Simulation summary

pristine W(110), reaction [C4H9S]* + Hf(NMe2)4 → NMe2* + [C4H9S]Hf(NMe2)3 (Hf(NMe2)4 = tetrakis(dimethylamido)hafnium) at a full inhibitor layer of butanethiol (bound by BuSH → C4H9S* + ½ H2; 6.1 per nm²), less one molecule per cell,, surface cell area 1.48 nm², p = 10 Pa; transition-state theory on r2SCAN+rVV10 (remark: not checked against measurements; from a constrained structure, not a true saddle; the reference layer relaxed to a lower form; with estimated vibrations); log10 of the pre-exponential factor for the reaction from the adsorbed state in s⁻¹ at 250 °C 8.5; base-10 logarithm of the unimolecular rate constant from the adsorbed state in s⁻¹ at 250 °C -40.2
bare TiN(100), reaction RuCpEt(CO)2 → C9H9O2Ru* + H* (by C-H scission, with the H going to the surface's N; RuCpEt(CO)2 = dicarbonyl(cyclopentadienyl)(ethyl)ruthenium), 1.16 nm² cell, gas at 10 Pa; transition-state theory on r2SCAN+rVV10 (remark: this method missed its lab check on sticking probabilities; with estimated vibrations); log10 of the pre-exponential factor for the reaction from the adsorbed state in s⁻¹ at 250 °C 12.7; base-10 logarithm of the unimolecular rate constant from the adsorbed state in s⁻¹ at 250 °C -2.8